melt-quenched amorphous SiLiAlOx (Si:Li:Al = 58:28:14) / r2SCAN+rVV10 (remark: a learned potential made the glass) / mass density (ρ): 2.372 g/cc / Young's modulus E: 69.594 GPa / average coordination number of the cations: 3.962 / avg. bond length: 1.751 angstrom / energy of formation ΔEf: -2.912 eV per atom
melt-quenched amorphous TaAlOx (Ta:Al = 52:48) / r2SCAN+rVV10 (remark: a learned potential made the glass) / mass density (ρ): 6.09 g/cc
amorphous Ti64Nb22Hf14 oxide / r2SCAN+rVV10 (remark: a learned potential made the glass) / mass density (ρ): 4.913 g/cc / Young's modulus E: 116.169 GPa / average coordination number of the cations: 5.798 / avg. bond length: 1.972 angstrom / energy of formation ΔEf: -3.241 eV per atom
amorphous Si89Ti11 oxide / r2SCAN+rVV10 (remark: a learned potential made the glass) / mass density (ρ): 2.386 g/cc / Young's modulus E: 63.585 GPa / average coordination number of the cations: 4.025 / avg. bond length: 1.645 angstrom / energy of formation ΔEf: -2.981 eV per atom